Simulation summary

Formula	Space group	System	Method	Remark	Electron effective mass [electron masses]
Hf2SnS3Se3	Cm	sheet, 1 layer	PBE+D3(BJ)	-	0.36
S7 Se2	#1	-	PBE+D3(BJ)	doubtful	1.82
Nb1 O7 Sc1 Y2	#8	-	PBE	-	3.34
3R-MoS2	-	two-dimensional structure, thickness of 4 layers	PBE+D3(BJ)	-	0.74
P1 S3 Zn1	#12	two-dimensional structure, thickness of 3 layers	r²SCAN+D3(BJ)	-	0.27
ordered Mg2TiSi0.5Ge0.5O6	#146	-	LDA	-	1.38
InSe	R3m	sheet, 2 layers	LDA	-	0.14
ordered Mg0.5Zn0.5GeO3	#146	-	PBE+D3(BJ)	-	0.28
4H-CdI2	-	-	r²SCAN+D4	-	0.47
Hf1 N8 Si3 Zr2	#6	-	r²SCAN+D3(BJ)	-	1.08
Sb3Ga3Se6Te2S	-	sheet	GLLB-SC	-	0.31
Mg5CdSe4S2	Cm	-	LDA	-	0.19
BiSb5Se2Te7	Cm	-	r²SCAN+rVV10	doubtful: the gap is so narrow that the bands may be inverted	0.16
Ag8 O1 S3	#216	-	r²SCAN+D3(BJ)-ATM	-	0.39
ordered Mg0.5Zn0.5F2	#65	-	PBE	-	0.51
rhombohedral MoSe2	-	two-dimensional structure, thickness of 4 layers	LDA	-	0.75